Computed values

Within MACE-MPA-0 (machine-learned potential), Co5Mn2Si (Pbam) is found to have a bulk modulus B of 175 GPa.
Measurements on ZnLi2GeS4 (β, monoclinic, Pc) find a band gap of 3.49 eV. ZnLi2GeS4 (Fmm2) was studied in evGW@r²SCAN, where its calculated band gap equals 4.51 eV.
Sc3Ag3VSe8 (R-3m) was studied in PBEsol+SOC, where its net magnetization equals 0.08 μB per atom.
AlCdZr2 (P4/mmm) was studied in DFT (PBEsol), where its C13 equals 82.64 GPa, its C33 equals 137.7 GPa, its C44 equals 80.97 GPa, its Hill-averaged Poisson ratio equals 0.310, its aggregate compressional wave velocity VP equals 4.876 km s⁻¹ and its transverse wave speed cT in a polycrystalline solid equals 2.556 km s⁻¹.
MgS2 (Pa-3) was studied in DFT (PBEsol), where its average electron effective mass equals 0.70 m_0.
Pd3Rh (Pmmn) was studied in MS-B86bl (remark: doubtful: it includes the strain energy of another functional's geometry), where its formation energy per atom equals 0.13 eV per atom.
MoTa4Te10 (R3m) was studied in r²SCAN+rVV10, where its cell volume per atom equals 26.9 Å³/atom.
Within MACE-MPA-0 (machine-learned potential), Sn8GePb7 (P-4) is found to have a cell volume per atom of 37.9 Å³/atom.
Within rMS-RPBEl, Pt4S (P-421c) (at 2.5 GPa) is found to have a D(E) averaged from about 0.2 eV below to about 0.2 eV above EF of 0.485 states/eV per atom.
Within DFT (PBEsol), Zr4MgN5 (Immm) (under biaxial strain of -1.5% in the (001) plane) is found to have a D(E) averaged from about 0.2 eV below to about 0.2 eV above EF of 0.238 states/eV per atom, a strain energy of 8.738 meV/atom and an average in-plane stress (tensile positive) of -8.249 GPa.
In2AlTe4 (I-4) was studied in DFT (r2SCAN), where its mass per unit volume equals 4.983 g/cc, its mean NN distance equals 2.712 angstrom, its a-axis lattice constant equals 6.559 angstrom, its unit-cell parameter c equals 11.88 angstrom and its mean distance d_avg of the 3 nearest atoms from the Te site equals 2.826 angstrom.
Within rev-vdW-DF2, MoNbSe4 (R3m) (at p = 1.5 GPa) is found to have a D(E) averaged from about 0.2 eV below to about 0.2 eV above EF of 0.464 states/eV per atom.
Within SOGGA, PtTiSe4 (P2/m) is found to have a D(E) averaged from about 0.2 eV below to about 0.2 eV above EF of 0.308 states/eV per atom.
PtSnHfS6 (P-31m) was studied in rev-vdW-DF2, where its direction-averaged hole mass mh (harmonic mean) equals 1.041 m_0 and its configurational energy (P312 ordering taken as zero) equals -43.35 meV/atom.
Within WC, Ti2AuAl (I4/mmm) is found to have a D(E) averaged from about 0.2 eV below to about 0.2 eV above EF of 1.284 states/eV per atom and a ⟨vF⟩ of 2.992 10⁵ m/s.
Within DFT (r2SCAN), Cd2Pb3S5 (I4/mmm) (under biaxial strain of -1.5% in the (100) plane) (remark: doubtful) is found to have an average electron effective mass of 0.24 m_0.
Within EAM (force field), Ni4Pt3PdCo6 (P1) is found to have a bulk modulus B of 195 GPa.
beta-Mg2P2O7 (C2/m) was studied in LC-ωPBE, where its calculated band gap equals 13.35 eV.
Within HSE06+D3(BJ), C29H23OP (Cc) (at p = 2 GPa) (remark: doubtful: the cell isn't fully relaxed; without LO-TO splitting) is found to have a highest optical phonon frequency at Γ of 3287 1/cm.
Within hybrid DFT (HSE06), SnPtLaSi (Cmcm) is found to have a cell volume per atom of 22.3 Å³/atom.
Within DFT (r2SCAN), Pd2Ta (Immm) is found to have a D(E) averaged from about 0.2 eV below to about 0.2 eV above EF of 0.557 states/eV per atom, a ⟨vF⟩ of 5.415 10⁵ m/s, a VRH shear modulus G of 78.56 GPa, a Young's modulus (Voigt–Reuss–Hill average) of 211.0 GPa, a Hill-averaged Poisson ratio of 0.343 and an aggregate compressional wave velocity VP of 4.840 km s⁻¹.
Within DFT-LDA, Ga3AuCa (I4mm) is found to have a calculated band gap of 0.00 eV.
Within DFT (r2SCAN), AgK2Cl (Cmcm) is found to have an a-axis lattice constant of 4.505 angstrom, a b of 25.85 angstrom, a unit-cell parameter c of 4.651 angstrom, a mass per unit volume of 2.716 g/cc, a mean NN distance of 3.026 angstrom and a shortest Cl–neighbor distance in the first coordination shell of 3.101 angstrom.
Within rVV10, CCl3F3Ge (C2/m) (under uniaxial strain of +2% in the [100] direction) is found to have a cell volume per atom of 21.4 Å³/atom.
C2H8IN (C2/m) (at p = 4.5 GPa) was studied in HSE06+D3(BJ), where its average electron effective mass equals 0.61 m_0.
Within hybrid DFT (HSE06), Au2Mg2Ba (I4/mmm) (remark: doubtful: it includes the strain energy of another functional's geometry) is found to have a formation energy per atom of -0.60 eV per atom.
Co2Mg4YSr (Amm2) was studied in hybrid DFT (HSE06), where its calculated band gap equals 0.00 eV.
Ni2BaSi (R3m) was studied in r²SCAN+rVV10, where its cell volume per atom equals 19.9 Å³/atom.
Within DFT (r2SCAN), ZnCa4Te5 (R-3m) is found to have a direction-averaged hole mass mh (harmonic mean) of 0.382 m_0.
Within DFT (r2SCAN), Ge3Sn4 (C2/m) is found to have a cell volume per atom of 25.0 Å³/atom.
Within hybrid DFT (HSE06), TiCsSe2 (C2/c) (under biaxial strain of -1% in the (100) plane) is found to have an a-axis lattice constant of 7.994 angstrom, a b of 12.90 angstrom, a unit-cell parameter c of 6.025 angstrom, a mass per unit volume of 3.900 g/cc, a mean NN distance of 2.788 angstrom and a shortest Cs–neighbor distance in the first coordination shell of 3.807 angstrom.
MgRh4ZnGa2 (P4/mmm) (P4/mmm order with 67% unlike pairs) was studied in DFT (r2SCAN), where its a-axis lattice constant equals 4.256 angstrom, its unit-cell parameter c equals 6.025 angstrom, its mass per unit volume equals 9.752 g/cc and its mean NN distance equals 2.598 angstrom.